{"compound": "Zr3GeO8", "space_group": "I-42m", "system": "Mn substituting for Zr (8-fold site), 1 in 6", "method": "DFT-r2SCAN", "total spin moment per cell [μ_B]": 3, "largest single-site spin moment (m_max) [μ_B]": 3.075}
{"compound": "(101) BaSr₂Fe₂O₆ surface", "space_group": "No. 139", "system": "11.3 Å slab", "method": "DFT-PBEsol", "remark": "not the ground state", "WF [eV]": 3.30}
{"compound": "Al3PAs2", "space_group": "I-4m2", "system": "Ge substituting for Al (next to 2 As and 2 P), 1 in 15", "method": "DFT-r2SCAN", "length of lattice vector a [Å]": 3.975, "lattice parameter c [Å]": 16.82, "mean distance between the dopant and its 4 nearest neighbours [Å]": 2.486, "relative variation of the volume per atom [%]": 0.476}
{"compound": "GdRuSi", "space_group": "No. 129", "method": "DFT (LDA)", "net magnetization [μ_B/atom]": 2.41, "experiment": "saturation moment per atom 2.3 μB (CeFeSi type, 4 K, approximate, field-oriented free powder, magnetometry)"}
{"compound": "(101̄0) SrPt₂CuSi₂ surface", "space_group": "No. 164", "system": "7.2 Å slab", "method": "DFT-HSE06", "density of states within about 0.2 eV of the Fermi energy [states/eV per atom]": 0.393}
{"compound": "MoWCo4Ni2", "space_group": "Cmmm", "method": "DFT-r2SCAN", "bulk elastic modulus [GPa]": 284}
{"compound": "MgSc₂Pt₂", "space_group": "No. 127", "system": "Va_Pt⁰, 30-atom supercell, referenced to the pure elements", "method": "optPBE-vdW", "remark": "doubtful: it includes the strain energy of another functional's geometry", "ΔE_f [eV]": 2.45}
{"compound": "Sr2Rh3Sn", "space_group": "R-3m", "system": "Na substituting for Sr, 1 in 8", "method": "r2SCAN+SOC", "density of states within about 0.4 eV of the Fermi energy [states/eV per atom]": 0.619}